Compound & Space group & Functional & Elastic shear modulus [GPa] & Young's modulus E [GPa] & measured \\
\hline
GeO2 & C2/c & r2SCAN & 38 & 99 & GeO2 (amorphous): Young's modulus = 43.1 GPa; GeO2 (tetragonal, P42/mnm): shear modulus = 150 GPa \\
CoCu6Ga3 & No. 123 & r2SCAN & 39 & 108 & - \\
Cs2LiO4V & No. 36 & r2SCAN & 12 & 32 & - \\
Cu4GdMn & No. 65 & r2SCAN & 48 & 124 & - \\
CdK6Pb6Tl6 & No. 148 & r2SCAN & 8 & 20 & - \\
FeSe2 & Pa-3 & r2SCAN & 108 & 251 & - \\
Zr2MnCo4SnSb2 & P3m1 & r2SCAN & 79 & 200 & - \\
Ag3Sn5P6 & I-43m & r2SCAN+rVV10 & 31 & 79 & - \\
C2NiSr & No. 76 & r2SCAN & 68 & 168 & - \\
AlB2-type VB2 & P6/mmm & r2SCAN & 256.3 & 597 & Young's modulus = 510 GPa \\
Lu3NaO9Si2 & No. 14 & r2SCAN & 70 & 177 & - \\
C16F3Li5 & No. 150 & r2SCAN & 87 & 213 & - \\
GeMg4O12PbV2 & No. 24 & r2SCAN & 59 & 152 & - \\
Se2Si & No. 122 & r2SCAN & 17 & 42 & - \\
CrGeMoO6 & No. 102 & r2SCAN+U & 130 & 332 & - \\
Ba2Be2O6Ti & No. 166 & r2SCAN & 39.1 & 106 & - \\
InSi2P & P21 & r2SCAN+rVV10 & 47 & 118 & - \\
IrSbSc & No. 216 & r2SCAN+rVV10 & 57 & 150 & - \\
HgGe3Si4As2 & P-3m1 & r2SCAN+rVV10 & 27 & 66 & - \\
Si2Tc4Y & No. 65 & r2SCAN+rVV10 & 99 & 251 & - \\
Hf3OZr & No. 8 & r2SCAN & 64 & 166 & - \\
CaCdS4Si & No. 40 & r2SCAN+rVV10 & 25 & 63 & - \\
ScIn4S7 & C2/m & r2SCAN+rVV10 & 29 & 74 & - \\
ordered CuGa0.5Al0.5Se2 & No. 121 & r2SCAN & 31 & 82 & - \\